electron-induced dipolar dissociation of gaseous WF(NH<sub>2</sub>) into F⁻ and W(NH<sub>2</sub>)⁺ by ωB97M-V//ωB97X-D3(BJ) (remark: not checked against measurements; a ground state's spin is unsure) -> 0 K thermochemical threshold energy 9.77 eV
near-interfacial nitrogen vacancy in the Al<sub>2</sub>O<sub>3</sub>/Al<sub>0.25</sub>Ga<sub>0.75</sub>N(0001) system, 1.5 Å inside Al<sub>0.25</sub>Ga<sub>0.75</sub>N from interface 1, where its Ga face (0001) meets Al<sub>2</sub>O<sub>3</sub>, site with bonds to 1 Al and 3 Ga by TASK (remark: one site in one model; one charge is only metastable; the same calculation in HSE06 missed its lab check) -> (-1/-2) charge transition level above the VBM of Al<sub>0.25</sub>Ga<sub>0.75</sub>N 4.01 eV, (-2/-3) charge transition level above the VBM of Al<sub>0.25</sub>Ga<sub>0.75</sub>N 3.98 eV
(2×1) Si(100) with I on every dimer atom, one each, etch step (*Si)2(*SiI)SiI + I2(g) → (*Si)2SiI2 + *SiI2 (I2 breaking the Si-Si dimer bond), 1.18 nm² supercell by transition-state theory on RPBE//r2SCAN+rVV10 (remark: r2SCAN+rVV10 missed its lab check on barriers; a lower path may exist; includes the strain of a crowded layer) -> log10 r (r in s⁻¹ per free site) from the gas phase at 1 Torr, 25 °C -65.5, log10 r (r in s⁻¹ per free site) from the gas phase at 1 Torr, 250 °C -36.5, log10 r (r in s⁻¹ per free site) from the gas phase at 1 Torr, 600 °C -21.0
gaseous IrCl, name: iridium monochloride by ωB97M-V//ωB97X-D3(BJ) (remark: a ground state's spin is unsure) -> Ir 6s AO contribution to the excess-electron MO (optimized anion) 52 %, Cl 3p AO contribution to the excess-electron MO (optimized anion) 18 %, Ir 5d AO contribution to the excess-electron MO (optimized anion) 13 %, fraction of the relaxed anion's excess-electron orbital outside the occupied free-atom shells 14 %, root-mean-square radius of the excess electron's orbital at the optimized anion geometry 2.1 Å
the gas-phase dissociative ionization e⁻ + IrOF3 → IrF3⁺ + O + 2 e⁻ by r2SCAN-D4//ωB97X-D3(BJ) (remark: not checked against measurements; includes a large, rough spin-orbit shift; a ground state's spin is unsure) -> 0 K thermochemical threshold energy 15.06 eV
Ir-substituting W at the [001] symmetric tilt Σ5 (310) grain boundary in CsCl-type IrAl, Γ = 1/0.85 atoms/nm² by DFT-r2SCAN (remark: not checked against measurements) -> Rice-Wang change in work of separation per solute atom, solute left in its as-cleaved position (negative if embrittling) 1.37 eV, ΔW<sub>sep</sub> (solute at its as-cleaved surface site) 0.26 J/m^2, surface segregation energy from a substitutional site in bulk IrAl, solute left at its as-cleaved site (negative if bound) 0.83 eV
bilayer of WSSe (S-W-Se from the bottom) on MoSSe (S-Mo-Se from the bottom) in AbA CaC stacking, stacking written from the bottom layer up, anion sites capitalized, lattice mismatch fully accommodated by strain by r2SCAN+rVV10 (remark: not checked against measurements) -> ΔE relative to AbA BcB stacking 4.58 meV per unit cell, vdW gap d<sub>vdW</sub> (atomic plane to atomic plane) 3.219 Å, out-of-plane potential difference (top minus bottom, in vacuum) 1463.1 mV, rigid-layer shear (C) mode frequency 15.8 cm-1, interlayer breathing mode frequency in the rigid-layer approximation 29.2 cm-1, bottom-to-top interlayer electron transfer Δn -0.07 ×10¹² cm⁻²
RhLaGe<sub>3</sub> (I4mm, no. 107), after r2SCAN structural relaxation by LAK + Boltzmann transport with a constant mean free path (remark: the same calculation in r2SCAN missed its lab check) -> weak-field ordinary Hall coefficient at 295 K with the magnetic field along the a axis 0.551 ×10⁻¹⁰ m³/C, 295 K low-field ordinary Hall coefficient (B along c, electrons negative, holes positive) 3.27 ×10⁻¹⁰ m³/C, ordinary Hall coefficient R<sub>0</sub> in the weak-field limit at 295 K, averaged over directions (negative for electron-like carriers) 1.46 ×10⁻¹⁰ m³/C